Computed values

trigonal Hf3Ta2WN6 in P3m1, trigonal was studied in DFT (PBEsol), where its refractive index n (λ = 589 nm) equals 2.986 and its refractive index n (λ = 193 nm) equals 2.638.
TiSe5 in Cmcm was studied in r2SCAN+D3(BJ), where its refractive index n (λ = 589 nm) equals 2.537, its refractive index n (λ = 193 nm) equals 1.080 and its extinction coefficient k at 193 nm equals 1.480.
orthorhombic Ag2HgPbS2Te2 in Aem2, orthorhombic was studied in DFT (PBEsol) (remark: doubtful), where its refractive index n (λ = 589 nm) equals 2.867.
Ti2Co4InAl in P4/mmm was studied in DFT (PBEsol) (remark: doubtful: two programs disagree under PBEsol), where its refractive index n (λ = 589 nm) equals 4.571 and its extinction coefficient k at 589 nm equals 3.641.
tetragonal Nb3CuFe2 in P4/mmm, tetragonal was studied in r2SCAN meta-GGA (remark: doubtful: two programs disagree under PBEsol), where its refractive index n (λ = 589 nm) equals 3.086, its extinction coefficient k at 589 nm equals 3.379 and its extinction coefficient k at 193 nm equals 2.547.
Cd2Sn2STe3 in P4mm was studied in LAK (remark: doubtful), where its refractive index n (λ = 589 nm) equals 3.863 and its extinction coefficient k at 589 nm equals 1.915.
orthorhombic Ta2O5 in Pnma, orthorhombic was studied in DFT (PBEsol) (remark: doubtful: two programs disagree under PBEsol), where its refractive index n (λ = 589 nm) equals 2.263, its refractive index n (λ = 193 nm) equals 1.982 and its extinction coefficient k at 193 nm equals 1.081. Experimentally, Ta2O5 (phase not stated) has a refractive index of 2.28 (at 400 nm).
cubic Nb8Ta3AlMo4 in Pm-3m, cubic was studied in r2SCAN meta-GGA (remark: doubtful: two programs disagree under PBEsol), where its refractive index n (λ = 589 nm) equals 3.029 and its extinction coefficient k at 589 nm equals 3.767.
tetragonal TaCrIr6 in P4/mmm, tetragonal was studied in DFT (PBEsol) (remark: doubtful), where its refractive index n (λ = 589 nm) equals 4.427.
W5Mo7 in P2/m (+2% biaxial strain in the (001) plane) was studied in DFT-LDA (remark: doubtful), where its refractive index n (λ = 589 nm) equals 4.367 and its extinction coefficient k at 589 nm equals 3.934.
cubic PdPt3Ge8 in Pm-3m, cubic (cell parameters taken from PdPt3Sn8) was studied in r2SCAN meta-GGA (remark: doubtful), where its refractive index n (λ = 589 nm) equals 1.872 and its refractive index n (λ = 193 nm) equals 1.141.
Within r2SCAN meta-GGA, tetragonal ordered Ta0.5Nb0.5Rh3 in P4/mmm, tetragonal (remark: doubtful: two programs disagree under PBEsol) is found to have a refractive index n (λ = 589 nm) of 4.983 and an extinction coefficient k at 193 nm of 2.435.
Ti2Co4GaAl in P4/mmm was studied in DFT (PBEsol) (remark: doubtful: two programs disagree under PBEsol), where its refractive index n (λ = 589 nm) equals 5.098, its extinction coefficient k at 589 nm equals 2.970 and its extinction coefficient k at 193 nm equals 2.082.
Nb4W5Mo in P4/mmm was studied in r2SCAN meta-GGA (remark: doubtful: two programs disagree under PBEsol), where its refractive index n (λ = 589 nm) equals 3.181 and its extinction coefficient k at 589 nm equals 3.433.
Within DFT-LDA, trigonal Hf2TiSe3Te3 in P3m1, trigonal is found to have a refractive index n (λ = 589 nm) of 3.103, a refractive index n (λ = 193 nm) of 1.911 and an extinction coefficient k at 193 nm of 1.729.
cubic NiPt3Si8 in Pm-3m, cubic ((110) biaxial strain, ε = -1.2%) was studied in r2SCAN meta-GGA (remark: doubtful), where its refractive index n (λ = 589 nm) equals 3.478 and its extinction coefficient k at 589 nm equals 1.575.
Within r2SCAN meta-GGA, hexagonal Mn6BSi2 in P-62m, hexagonal (without spin polarization) is found to have a refractive index n (λ = 589 nm) of 2.693, a refractive index n (λ = 193 nm) of 2.043 and an extinction coefficient k at 193 nm of 1.867.
Sr2Mo3O8 in C2/m was studied in r2SCAN meta-GGA, where its refractive index n (λ = 589 nm) equals 2.026, its refractive index n (λ = 193 nm) equals 2.330 and its extinction coefficient k at 193 nm equals 0.724.
tetragonal La2Pt4InPb3 in P-4m2, tetragonal was studied in DFT (PBEsol), where its refractive index n (λ = 589 nm) equals 2.130, its refractive index n (λ = 193 nm) equals 1.468 and its extinction coefficient k at 193 nm equals 2.176.
hexagonal SrTl2P2 in P63/mmc, hexagonal was studied in r2SCAN meta-GGA (remark: doubtful: two programs disagree under PBEsol), where its refractive index n (λ = 589 nm) equals 4.016.
tetragonal AuGaS2 in I-42d, tetragonal was studied in DFT (PBEsol) (remark: doubtful: two programs disagree under PBEsol), where its refractive index n (λ = 589 nm) equals 3.308, its extinction coefficient k at 589 nm equals 1.235 and its extinction coefficient k at 193 nm equals 1.703.
Within r2SCAN meta-GGA, tetragonal MgHf4Co5 in P4/mmm, tetragonal (remark: doubtful: two programs disagree under PBEsol) is found to have a refractive index n (λ = 589 nm) of 3.316, an extinction coefficient k at 589 nm of 2.358, a refractive index n (λ = 193 nm) of 1.576 and an extinction coefficient k at 193 nm of 2.652.
Within r2SCAN meta-GGA, tetragonal VAg8 in I4/mmm, tetragonal is found to have a refractive index n (λ = 589 nm) of 1.456.
Within r2SCAN meta-GGA, hexagonal NbPd3Ge2 in P63/mmc, hexagonal (remark: doubtful: two programs disagree under PBEsol) is found to have a refractive index n (λ = 589 nm) of 3.206 and an extinction coefficient k at 589 nm of 2.674.
Mn2Au5 in C2/m (spins ferromagnetic) was studied in r2SCAN meta-GGA (remark: doubtful: two programs disagree under PBEsol), where its refractive index n (λ = 589 nm) equals 1.917 and its refractive index n (λ = 193 nm) equals 1.222.
tetragonal ScTiRu6B in I-4m2, tetragonal was studied in r2SCAN meta-GGA (remark: doubtful: two programs disagree under PBEsol), where its refractive index n (λ = 589 nm) equals 4.329.
Within r2SCAN meta-GGA, cubic HfRuFeGe in F-43m, cubic (remark: doubtful: two programs disagree under PBEsol) is found to have a refractive index n (λ = 589 nm) of 5.405 and an extinction coefficient k at 193 nm of 2.898.
tetragonal MgTaRu2 in P4/mmm, tetragonal was studied in DFT (PBEsol) (remark: doubtful), where its refractive index n (λ = 589 nm) equals 4.443 and its extinction coefficient k at 193 nm equals 2.637.
orthorhombic SrCa2TeN4 in Pmn21, orthorhombic was studied in DFT (PBEsol) (remark: doubtful: two programs disagree under PBEsol), where its refractive index n (λ = 589 nm) equals 2.626.
trigonal Ca3In3Sn2VO14 in P321, trigonal was studied in r2SCAN meta-GGA (remark: doubtful: two programs disagree under PBEsol), where its refractive index n (λ = 589 nm) equals 2.479.
Within GW (G0W0 from PBEsol), Ag6Si2O7 in P2/c is found to have a refractive index n (λ = 589 nm) of 2.462, a refractive index n (λ = 193 nm) of 2.012 and an extinction coefficient k at 193 nm of 0.839.
Within r2SCAN meta-GGA, orthorhombic V2WC2 in Cmc21, orthorhombic is found to have a refractive index n (λ = 589 nm) of 3.173 and a refractive index n (λ = 193 nm) of 2.350.